formula, space group, theory, bulk modulus K [GPa]
Sc3Rh, "Pnma, no. 62", PET-OMat-S (machine-learned potential), 71
Ti4Mo3, "R-3m, no. 166", EAM (force field), 149